First-principles data

r2SCAN meta-GGA predicts that CaMg2PAs in No. 156 has a hole mass (harmonic mean over directions) of 0.350 m_e. SevenNet-0 (machine-learned potential) predicts that Ni2AuPb in No. 123 (remark: without LO-TO splitting) has a highest zone-center phonon frequency of 164 cm⁻¹.